Computed values

r²SCAN run on LaIrPdGa2 in No. 129 finished: density of states at the Fermi energy including spin-orbit interaction = 0.72 per eV per atom
r2SCAN+rVV10 run on Rb2ZrTe3 in No. 14 finished: average Bader volume per Rb atom = 30.5 Å³, average Bader volume per Zr atom = 15.3 Å³, average Bader volume per Te atom = 50.0 Å³